First-principles data

Y₂HfN₃ (space group I4/mmm, #139), neutral V_N center (next to 4 Hf and 2 Y), vs. pure elements, 30 atoms/cell | PET-OMAD-S (machine-learned potential) | E_f: 4.03 eV
BaGa₂Ge₂ (space group Cmcm, #63), neutral Geᵢ center, vs. pure elements, 30 atoms/cell | r²SCAN | E_f: 2.02 eV
MgLa₂Sn₈ (space group P4/mmm, #123), neutral V_Sn center (site 2 of 3), vs. pure elements, 33 atoms/cell | PBEsol (remark: doubtful) | E_f: 1.16 eV
MgLa₂Y (space group I-4m2, #119), neutral V_La center (site 1 of 2), vs. pure elements, 36 atoms/cell | SevenNet-0 (machine-learned potential) | E_f: 0.62 eV